Compound, Space group, Case, Theory, Result
scandium indium sulfide ScInS2, P63/mmc, -0.5% biaxial strain in the (10-10) plane, GGA-PBEsol, total energy per atom referenced to zero strain 0.538 meV atom⁻¹; ⟨σ_∥⟩ (tension positive) -0.611 GPa
intermetallic Au4Ga3Bi3, P3m1, +1% biaxial strain in the (0001) plane, GGA-PBEsol, mean density of states in a window of roughly ±0.2 eV centred on E_F 0.384 states/eV per atom; total energy per atom referenced to zero strain 1.486 meV atom⁻¹; ⟨σ_∥⟩ (tension positive) 0.920 GPa
In2Al2BP5, Cm, -, HSE, calculated E_gap 1.5 eV
RbKLu2P2O, I4mm, on the lattice of RbKSc2P2O, r²SCAN, average distance from each atom to its closest neighbor 2.634 Å; average nearest-neighbor distance at the 2-coordinate Lu site 2.164 Å
barium lithium antimonide BaLi4Sb2, R-3m, -, r²SCAN, photon energy at which the absorption coefficient reaches 10 μm⁻¹ 1.894 eV; reflectance at 589 nm 37.05 %; refractive index at a wavelength of 589 nm 3.791; 589 nm extinction coefficient 1.064; refractive index at a wavelength of 193 nm 0.957; 193 nm extinction coefficient 1.891
CuAgGe4N6, Amm2, -, r2SCAN+rVV10, cell volume per atom 12 Å³ per atom
hexagonal molybdenum monophosphide, -, +2% biaxial strain in the (11-20) plane, HSE, mean density of states in a window of roughly ±0.2 eV centred on E_F 0.294 states/eV per atom; average electron speed at the Fermi level 7.764 10⁵ m/s; total energy per atom referenced to zero strain 18.31 meV atom⁻¹; ⟨σ_∥⟩ (tension positive) 10.27 GPa
intermetallic Ni2Au3CuSn6, P-31m, P-31m order with 67% unlike pairs, GGA-PBEsol, mean density of states in a window of roughly ±0.4 eV centred on E_F 0.396 states/eV per atom